{"compound": "Si-I", "system": "Au-Li pair (Au_Si–Li_i), defect charge 0, total spin 1, approximate point group C3v", "method": "PBEsol on HSE06 geometries", "remark": "the ground state is unsure", "net spin on all the Au atoms [electrons]": 0.29, "net spin on all the Li atoms [electrons]": 0.03, "net spin on all the Si atoms [electrons]": 1.68}
{"compound": "W/o-Hf0.5Zr0.5O2/W stack in short circuit ((001)-oriented Pca2_1 film, (110)-oriented metal)", "system": "8 cation planes thick, ordered alloy, bcc W strained to fit the film, abrupt single-domain model, polarization counted from cubic fluorite, polarized from bottom to top, with one added O atom in the bottom electrode, one per 79 Å², neutral cell", "method": "r2SCAN+rVV10", "remark": "not checked against measurements; the added atom left the layer that it was put in", "formation energy of the added O (relative to O2 at 0 K, uncorrected) [eV]": -0.94, "number of electrons that the defect gives the bottom electrode's own atoms (Bader)": -1.05, "number of electrons that the defect gives the top electrode's own atoms (Bader)": -0.07, "Bader charge of the added O [e]": -1.14, "depth of the added O past the electrode's first metal plane [Å]": 0.44}